First-principles data

Compound & Symmetry & Case & Theory & Remark & Electronic permittivity with the gap widened to HSE06's & Static permittivity with the gap widened to HSE06's \\
\hline
orthorhombic Cd$_{2}$SnO$_{4}$ & - & carriers: electrons & PBEsol, with the gap widened to HSE06's & - & 4.6 & 14.3 \\
spinel CdSc$_{2}$S$_{4}$ & - & - & PBEsol, with the gap widened to HSE06's & - & 6.2 & 15.9 \\
BaZn$_{2}$O$_{3}$ & Immm & - & PBEsol, with the gap widened to HSE06's & - & 4.2 & 29.5 \\
BaPdS$_{2}$ & Cmcm & carriers: electrons & PBEsol, with the gap widened to HSE06's & - & 6.3 & 33.6 \\
CsErSe2 & R-3m & - & PBEsol, with the gap widened to HSE06's & 4f levels left out & 5.2 & 14.1 \\
CdZnS2 & P-4m2 & - & PBEsol, with the gap widened to HSE06's & - & 5.2 & 8.8 \\
AgCdInS$_{3}$ & Cm & - & PBEsol, with the gap widened to HSE06's & - & 6.4 & 10.0 \\
CaGe$_{4}$O$_{9}$ & C2 & - & PBEsol, with the gap widened to HSE06's & - & 3.2 & 12.6 \\
ilmenite-type LiNbO3 & R-3 & - & PBEsol, with the gap widened to HSE06's & - & 4.0 & 22.5 \\
Cd2SnGeP4 & I-4 & - & PBEsol, with the gap widened to HSE06's & - & 10.2 & 12.9 \\
ilmenite-type ZnGeO3 & R-3 & - & PBEsol, with the gap widened to HSE06's & - & 4.0 & 16.4 \\
BaCaGa$_{4}$O$_{8}$ & Imm2 & - & PBEsol, with the gap widened to HSE06's & - & 3.2 & 13.4 \\